DFT results

[optB88-vdW//r2SCAN+rVV10] a-HfO2 (6.7 OH nm⁻²) bearing O-Ru(cymene)(chd·H)* from O-H* + Ru(cymene)(chd) → O-Ru(cymene)(chd·H)*, reaction Ru(cymene)(chd·H)* + H2 → RuH(cymene)* + chd·H2, in-plane cell area 1.19 nm² (remark: not checked against measurements; one patch of a glass that a learned potential made): reaction energy before product desorption, relative to the separated reactants = 1.01 eV, reaction energy from the separated reactants to the separated products = 1.58 eV, desorption energy of the gaseous by-product = 0.57 eV
[transition-state theory on optB88-vdW//r2SCAN+rVV10] β-Si3N4(0001) with 6.0 OH and 6.0 NH per nm², carrying the product of O-H* + RuCpEt(CO)2 → O-Ru(C5H5)(CO)2* + C2H6, reaction Ru(C5H5)(CO)2* + H2 → RuH(C5H5)(CO)2* + H* (with that H on an atom that held the fragment), 1.50 nm² slab cell, gas phase at 10 Pa (remark: not checked against measurements; the slab has a lower form): Arrhenius activation energy of the reaction from the adsorbed state at 250 °C = 1.44 eV, decadic logarithm of the rate coefficient in s⁻¹ for reaction out of the adsorbed state at 250 °C = -2.4, decadic logarithm of the reaction probability per incident molecule at 250 °C = -15.1
[transition-state theory on ωB97M-V//r2SCAN+rVV10] hydroxylated α-cristobalite SiO2(101) (4.9 single silanols/nm²), reaction Mo(CO)6 → Mo(CO)5* + CO, 1.63 nm² slab cell, gas phase at 10 Pa (remark: r2SCAN+rVV10 missed its lab check on sticking probabilities): log₁₀ of the net reaction rate per surface site (s⁻¹) at 150 °C, side reactions ignored = -9.5, log₁₀ of the net reaction rate per surface site (s⁻¹) at 250 °C, side reactions ignored = -7.7, log₁₀ of the net reaction rate per surface site (s⁻¹) at 350 °C, side reactions ignored = -6.4, log₁₀ of the net reaction rate per surface site (s⁻¹) at 450 °C, side reactions ignored = -5.4
[transition-state theory on rev-vdW-DF2//r2SCAN+rVV10] clean W(110) surface, (cyclopentadienyl)trimethoxohafnium adsorbed on a full inhibitor layer of butanethiol (bound by BuSH → C4H9S* + ½ H2; 6.1 per nm²), less one molecule per cell,, 1.48 nm² slab cell, gas phase at 10 Pa (remark: not checked against measurements; the reference layer relaxed to a lower form; with estimated vibrations): log10(equilibrium coverage) of the molecularly adsorbed species at 250 °C, as a fraction of sites and with reactions neglected = -9.2
[transition-state theory on r2SCAN+rVV10] bare Cu(111), reaction Ru(tmm)(CO)3 → Ru(CO)3* + tmm* (Ru(tmm)(CO)3 = tricarbonyl(trimethylenemethane)ruthenium) at a full inhibitor layer of 1,3-diisopropylimidazol-2-ylidene (bound by IiPr → IiPr*; 1.3 per nm²), 1.48 nm² cell, gas at 10 Pa (remark: not checked against measurements; from a constrained structure, not a true saddle; the top may be a constrained point on the way into the layer; with estimated vibrations): log₁₀ of the net reaction rate per surface site (s⁻¹) at 150 °C, side reactions ignored = -10.8, log₁₀ of the net reaction rate per surface site (s⁻¹) at 250 °C, side reactions ignored = -9.0, log₁₀ of the net reaction rate per surface site (s⁻¹) at 350 °C, side reactions ignored = -8.0
[optB88-vdW//r2SCAN+rVV10] bare (100) face of TiN, bis(ethylcyclopentadienyl)ruthenium adsorbed on a full inhibitor layer of benzaldehyde (bound by benzaldehyde → benzaldehyde*; 2.2 per nm²), less one molecule per cell,, in-plane cell area 1.78 nm² (remark: not checked against measurements): E_ads of the molecule (negative = bound) = -1.71 eV
[rev-vdW-DF2//r2SCAN+rVV10] clean Ru(0001) surface, reaction [C7H8N]* + Ru(tmm)(CO)3 → [C7H8N]Ru(tmm)(CO)2* + CO (Ru(tmm)(CO)3 = tricarbonyl(trimethylenemethane)ruthenium) at a full inhibitor layer of p-toluidine (bound by toluidine → C7H8N* + ½ H2; 1.9 per nm²), in-plane cell area 1.57 nm² (remark: not checked against measurements; an unconfirmed saddle): ΔE‡ relative to the separated reactants = 1.11 eV, activation barrier from the adsorbed state = 1.55 eV